compound	symmetry	functional	E_f [eV atom⁻¹]
Pd2LuSi2	I4/mmm	PBEsol	-0.95